Computed values

## AsTe in C2, monoclinic
r²SCAN+rVV10 shifted to the HSE06 gap results
direct absorption at 589 nm: 33 per μm

## La3BiO3 in C2/m
r²SCAN shifted to the HSE06 gap results
direct absorption at 589 nm: 9.4 per μm

## Cu3F12KRb4 in I4/mmm, tetragonal
r²SCAN shifted to the HSE06 gap results
direct absorption at 589 nm: 30 per μm

## RbCoRhSe3 in P21/m
r²SCAN shifted to the HSE06 gap results
direct absorption at 589 nm: 17 per μm